Computed values

At the HSE06 on r2SCAN+rVV10 geometries level, AbA Ba-stacked BP on MoSSe, with the MoSSe atomic planes S, Mo, Se from the bottom up (stacking notation starts at the bottom, capitals mark anions, common in-plane lattice imposed on the layers) (remark: not checked against measurements) shows a calculated band gap of 1.39 eV.